Simulation summary

the gas-phase silylation reaction TaCl5 + SiH4 → Ta(SiH3)Cl4 + HCl was studied in PBE0-D3(BJ)//ωB97X-D3(BJ) (remark: not checked against measurements), where its ΔH‡(298 K) relative to separated reactants on the singlet surface equals 126.4 kJ mol⁻¹.
Within ωB97M-V, the gas-phase reaction BiH2(vinyl) → BiH3 + C2H2 (remark: not checked against measurements; a lower saddle may have been missed) is found to have an enthalpy of activation, ΔH‡, at T = 298 K for one step of 288.7 kJ mol⁻¹, a single-step barrier height in Gibbs free energy at 298 K and 1 bar of 287 kJ mol⁻¹, a single-step barrier height in Gibbs free energy at 500 K and 1 bar of 284 kJ mol⁻¹, a single-step barrier height in Gibbs free energy at 700 K and 1 bar of 281 kJ mol⁻¹ and a one-step activation entropy at 298 K and 1 bar of 7 J/(mol K).
Within ωB97M-V//PBE0-D3(BJ), the gas-phase reaction cyclo[C(CH2CH3)(SiCl3)CHCHCHCH] → cyclo[C(CHCH3)CHCHCHCH] + SiHCl3 (remark: this method missed its lab check on main-group barriers) is found to have a ΔH‡ at 298 K for one step of 314.4 kJ mol⁻¹.
the gas-phase reaction Hf(OMe)4 + H2O → Hf(OH)(OMe)3 + MeOH was studied in ωB97M-V//PBE0-D3(BJ) (remark: not checked against measurements; the saddle lies below the separated products; the reactants first form a complex; the barrier from the reactants' complex may be much higher), where its single-step enthalpy of the transition state relative to separated reactants at 298 K equals -9.0 kJ mol⁻¹, its Gibbs free energy of activation at 298 K and 1 bar (one step, relative to separated reactants) equals 33 kJ mol⁻¹, its Gibbs free energy of activation at 500 K and 1 bar (one step, relative to separated reactants) equals 60 kJ mol⁻¹ and its Gibbs free energy of activation at 700 K and 1 bar (one step, relative to separated reactants) equals 86 kJ mol⁻¹.
Within PBE0-D3(BJ)//ωB97X-D3(BJ), the gas-phase silylation reaction SiF4 + SiH4 → SiH3SiF3 + HF (remark: not checked against measurements) is found to have a ΔH‡(298 K) relative to separated reactants on the singlet surface of 266.5 kJ mol⁻¹.
the gas-phase reaction Si(OCH3)3(CH2CH2CH3) + SiH3OH → Si(OCH3)2(OSiH3)(CH2CH2CH3) + CH3OH (second reactant: a molecular model of a lone silanol, in its smallest model; surface modeled: silica) was studied in ωB97M-V//ωB97X-D3(BJ) (remark: not checked against measurements), where its ΔH‡(298 K) relative to separated reactants on the singlet surface equals 71.4 kJ mol⁻¹.
Within ωB97M-V//PBE0-D3(BJ), the gas-phase reaction Nb(NtBu)(NEt2)3 + H2 → Nb(NtBu)H(NEt2)2 + HNEt2 (remark: not checked against measurements) is found to have a single-step enthalpy of the transition state relative to separated reactants at 298 K of 114.1 kJ mol⁻¹, a Gibbs free energy of activation at 298 K and 1 bar (one step, relative to separated reactants) of 154 kJ mol⁻¹, a Gibbs free energy of activation at 500 K and 1 bar (one step, relative to separated reactants) of 181 kJ mol⁻¹ and a Gibbs free energy of activation at 700 K and 1 bar (one step, relative to separated reactants) of 208 kJ mol⁻¹.
Within CCSD(T)//PBE0-D3(BJ), the gas-phase reaction TeH(OtBu) → TeH(OH) + Me2C=CH2 (remark: not checked against measurements) is found to have an enthalpy of activation, ΔH‡, at T = 298 K for one step of 227.2 kJ mol⁻¹.